Computed values

When the etch step (*O)2SiF2 + HF(g) + NH3(g) → (*O)SiF3 + *OH + NH3(g) (HF breaking the Si-O back bond, with NH3 as the proton's relay; once the site has reacted with 1 HF) on amorphous SiO2 surface with 4.1 fluorine atoms per square nanometer (central Si with r(Si–F) = 1.56, 1.57 Å and r(Si–O) = 1.60, 1.60 Å before reaction, scissile bond 1.60 Å, A_cell = 1.45 nm²) is calculated with rev-vdW-DF2//r²SCAN+rVV10 (remark: not checked against measurements; one patch of a glass that a learned potential made; one site of one small amorphous model; the surface is metastable, as it has a lower form), the co-adsorption energy of the two reactant molecules (negative if bound) is -1.16 eV, the E(separated products) − E(separated reactants) is -0.63 eV, the ΔE_rxn from isolated reactants to adsorbed products (before desorption) is -1.24 eV and the energy required to desorb the volatile reaction product is 0.62 eV.